Crystal & Symmetry & System & Method & Result \\
\hline
SnCl$_{3}$F & P6$_{3}$/m, #176 & - & rev-vdW-DF2 & crystallographic density D$_{x}$ 2.91 g/cm³; E$_{hull}$ (compound itself excluded from the hull) 3 meV per atom \\
PaScOs$_{2}$ & Fm$\bar{3}$m, #225 & - & PBEsol, fully quasi-harmonic & fully quasi-harmonic average linear thermal expansivity at 300 K using the PBEsol functional 7.3 ppm/K \\
Dy$_{2}$Sc$_{3}$S$_{6}$ & C2/c, #15 & - & DFT-r2SCAN & formation energy -2.28 eV per atom \\
TlSnCl$_{3}$ & Cmc2$_{1}$, #36 & - & r2SCAN+rVV10 & total magnetic moment per atom 0.00 μB per atom \\
TlIn3I4 & Pm & - & DD-RSH-CAM with spin-orbit coupling & calculated bandgap difference (lowest direct − fundamental, DD-RSH-CAM) 0.02 eV \\
GaAlO3 & R-3c & - & a calculation of effective masses (r2SCAN on HSE06's structure, without spin-orbit coupling) & hole effective mass in the lightest direction 0.49 m₀; m$_{h}$* along the heaviest direction 8.02 m₀; energy separation to the next band at the valence band maximum 0.41 eV; smallest vertical gap to the next band up among states near the conduction band edge 4.33 eV; minimum splitting between the top two valence bands near the VBM 0.26 eV \\
ordered Mg$_{0.5}$Hg$_{0.5}$O & R$\bar{3}$m, #166 & - & r2SCAN+rVV10 & total magnetic moment per atom 0.00 μB per atom \\
Pb$_{2}$SeBr$_{2}$ & Pnma, #62 & - & DFT-HSE06 & calculated E$_{gap}$ 2.17 eV \\
Ti$_{4}$Ir$_{3}$Al & Im$\bar{3}$m, #229 & - & DFT-PBE & atomic volume 15.4 Å³/atom \\
Ba$_{3}$Zr$_{2}$S$_{7}$ & I4/mmm, #139 & - & r2SCAN+rVV10 & crystallographic density D$_{x}$ 4.26 g/cm³; E$_{hull}$ (compound itself excluded from the hull) 7 meV per atom; E$_{coh}$ 5.55 eV per atom \\
ordered Cs$_{0.5}$Li$_{0.5}$Cl & P4/nmm, #129 & - & a symmetry test for piezoelectricity & absolute c-axis piezoelectric strain coefficient d$_{33}$ 0.0 pC/N; maximum electromechanical coupling coefficient k_t² 0.0 %; piezoelectric charge coefficient d$_{33}$ along the direction of its maximum 0.0 pC/N; highest longitudinal piezoelectric stress constant 0.00 C/m2; max. clamped-film piezoelectric constant e31,f 0.00 C/m2; piezoelectric voltage coefficient g$_{33}$ along the direction of its maximum 0 mV m/N \\
Lu$_{2}$(CN$_{2}$)Cl$_{4}$ & C2/m, #12 & - & r2SCAN+D4 & total magnetic moment per atom 0.00 μB per atom \\
B2 PdAl & - & - & PBEsol with the coupling to phonons & linear specific heat coefficient 2.12 mJ/(mol K²) \\
TiH$_{2}$Se$_{4}$ & P2$_{1}$, #4 & - & r2SCAN+D4 & atomic volume 20.7 Å³/atom \\
KAgCl2 & Pmn21 & - & DFT-PBEsol & crystallographic density D$_{x}$ 3.61 g/cm³ \\
HfTe & P$\bar{6}$m2, #187 & element: Te & r2SCAN+rVV10, harmonic & single-axis r.m.s. atomic displacement √⟨u²⟩ of Te at T = 298 K (r2SCAN meta-GGA) 0.065 Å \\
BaHSI & R3m, #160 & - & r2SCAN+rVV10 & minimum optical phonon frequency at q = 0 66 cm⁻¹; maximum phonon frequency ω$_{max}$ at Γ (with NAC) 2595 cm⁻¹; average frequency of the IR-active modes 85 cm⁻¹ \\
CaMgAsH & P3m1 & - & DFT-r2SCAN & electronic contribution to the dielectric constant from r2SCAN 6.97 \\
K$_{4}$RhPdC$_{4}$ & P$\bar{3}$m1, #164 & - & r2SCAN+rVV10 & crystallographic density D$_{x}$ 2.90 g/cm³; E$_{coh}$ 4.36 eV per atom; N(E$_{F}$) 0.21 per eV per atom \\
TlPb2SbTe4 & Cmmm & - & derived from perturbation theory for the dielectric response (r2SCAN) & greatest of the three principal refractive indices 5.23; mean Born effective charge Z* of antimony 7.78 e \\
Y2TcH6 & Fm-3m & - & isotropic Eliashberg theory in PBEsol & isotropic Eliashberg T$_{c}$ 20.7 K \\
Zn$_{2}$GeSe$_{4}$ & P$\bar{4}$2m, #111 & - & DFT-HSE06 & calculated minimum vertical gap between the valence and conduction bands 1.69 eV \\
AgAlSeS & P3m1 & - & DFT-r2SCAN & atomic volume 19.9 Å³/atom \\
PdSiS$_{3}$ & Pmma, #51 & - & DFT-HSE06 & formation energy -0.66 eV per atom \\
LaRu$_{2}$Ge$_{2}$ & I4/mmm, #139 & - & r2SCAN+rVV10 & La EFG V$_{zz}$ -18.87 10²¹ V/m²; La quadrupolar asymmetry parameter η$_{Q}$ 0.00; highest nuclear quadrupole resonance frequency of lanthanum-139 20.15 MHz \\
CsPbCl$_{3}$ & R$\bar{3}$c, #167 & - & r2SCAN+rVV10 & formation energy -1.82 eV per atom \\
MgRhH & I4/mmm, #139 & - & DFT-r2SCAN & total magnetic moment per atom 0.00 μB per atom \\
NaCaHg & Pnma, #62 & wavelength: 350, thickness: 10 & PBEsol, from the optical spectrum & plasma frequency ω$_{p}$ of the free electrons 3.97 eV \\
TaSe2Br2 & C2/m & - & r2SCAN+rVV10 with independent particles and HSE06's gap, at long wavelengths & static birefringence Δn (IPA) 0.279; static refractive index in the independent-particle approximation 2.58 \\
LaCuOS & P4/nmm & - & r2SCAN+rVV10 & formation energy -2.30 eV per atom \\
BaSrTiO$_{4}$ & I4mm, #107 & - & DFT-HSE06 & calculated minimum vertical gap between the valence and conduction bands 3.63 eV; crystallographic density D$_{x}$ 5.56 g/cm³; E$_{hull}$ (compound itself excluded from the hull) 34 meV per atom \\
scheelite LiLuF$_{4}$ & - & - & DFT-r2SCAN & electronic contribution to the dielectric constant from r2SCAN 2.28 \\